Computed values

Formula  Symmetry  Functional  Result
O6 Sc1 V2  Cm  r2SCAN+U  effective valence band density of states (300 K) 9.7e+20 per cm³; spacing between the uppermost valence band and the next one of like spin 2.30 eV; depth of the opposite-spin valence-band top below the VBM 2.15 eV
Ca1 Ni1 O10 Si4  P2  r2SCAN+U  effective valence band density of states (300 K) 5e+20 per cm³; spacing between the uppermost valence band and the next one of like spin 0.00 eV; depth of the opposite-spin valence-band top below the VBM 0.59 eV
NaPb2PuO6  R3  r2SCAN meta-GGA  effective valence band density of states (300 K) 7.5e+19 per cm³; spacing between the uppermost valence band and the next one of like spin 0.45 eV; depth of the opposite-spin valence-band top below the VBM 0.04 eV
Cs3 Np2 Sc1 Te6  C2/m  r2SCAN+rVV10  effective valence band density of states (300 K) 9.9e+18 per cm³; spacing between the uppermost valence band and the next one of like spin 0.10 eV; depth of the opposite-spin valence-band top below the VBM 0.86 eV
F6 Mo1 V1  R-3  r2SCAN+U  effective valence band density of states (300 K) 1.2e+21 per cm³; spacing between the uppermost valence band and the next one of like spin 0.00 eV
SrHgNiF6  P-31c  r2SCAN+U  effective valence band density of states (300 K) 3.4e+21 per cm³; spacing between the uppermost valence band and the next one of like spin 0.00 eV; depth of the opposite-spin valence-band top below the VBM 0.10 eV
B2 K2 O6 U1  R-3m  r2SCAN+U  effective valence band density of states (300 K) 3.4e+20 per cm³; spacing between the uppermost valence band and the next one of like spin 0.30 eV; depth of the opposite-spin valence-band top below the VBM 1.98 eV
C3 Gd1 Na3 O9  Ama2  r2SCAN meta-GGA  effective valence band density of states (300 K) 8.5e+19 per cm³; spacing between the uppermost valence band and the next one of like spin 0.17 eV; depth of the opposite-spin valence-band top below the VBM 0.12 eV
Cl8 Na3 Tl3 V1  R-3m  r2SCAN+U+rVV10  effective valence band density of states (300 K) 9.4e+20 per cm³; spacing between the uppermost valence band and the next one of like spin 0.00 eV; depth of the opposite-spin valence-band top below the VBM 1.38 eV
C14H24Cu2O22  P-1  r2SCAN+rVV10  effective valence band density of states (300 K) 5.3e+20 per cm³; spacing between the uppermost valence band and the next one of like spin 0.00 eV; depth of the opposite-spin valence-band top below the VBM 0.16 eV